First-principles data

CdZnTe2 (R-3m) | WC | DOS within ~0.2 eV of E_F 0.490 states/eV per atom | average Fermi velocity 5.348 10⁵ m/s